When substitutional Ta in Si-I (charge 0, spin 1/2, about D2d symmetry, nucleus: Si with 4 Si at 2.36 Å, 6.66 Å from the atom with the most spin, mean of 8 alike) is calculated with DFT-HSE06, the site spin magnetisation (Voronoi-cell integration) is 0.000 electrons.